[PBE] Ba3Mn4Si16 (I4/mmm): net magnetization = 0.3 μ_B/atom
[PBEsol] MnCr2O4 (I41md), +1.5% biaxial strain in the (100) plane: net magnetization = 0.0 μ_B/atom; vs expt.: unstrained MnCr2O4 (spinel, Fd-3m): saturation moment per atom = 0.171 μB (net moment below Curie temperature, conical spiral structure)
[HSE06] CuAgCr2Ti2S8 (Imm2), +3% [100] uniaxial strain, lateral dimensions fixed: net magnetization = 0.4 μ_B/atom
[PBE+U] K2NiV2O7 (P2): net magnetization = 0.2 μ_B/atom